Calculated properties

crystal & space group & theory & result \\
\hline
LaCuZn & P6̄m2 & r²SCAN & magnetization M 0.00 Bohr magnetons per atom \\
Bi₂ZnPdO₆ & P2₁/c & HSE06 & calculated band gap 1.76 eV \\